DFT-PBE gives the (11-20) surface of CaZrSb2 (calcium zirconium antimonide) in R-3m (8.4 Å film) an electron affinity of 3.92 eV.
DFT-PBEsol predicts that a (001)-oriented bcc iron surface in Im-3m (14.2 Å film) has a density of states within about 0.2 eV of the Fermi level of 1.168 states/eV per atom, a spin polarisation near the Fermi level of 3.76 % and a largest spin moment on one atom of 2.943 μB.
Experimentally, bulk ZrS (NaCl type, Fm-3m) has a band gap of 0 eV (a metal, no gap). RPBE predicts that a (110)-oriented zirconium monosulfide surface in P4/nmm (7.7 Å film) has a computed band gap of 0.00 eV.
DFT-PBEsol gives a (110)-oriented zinc tin antimonide surface in I-42d (6.7 Å film) a work function of 4.72 eV.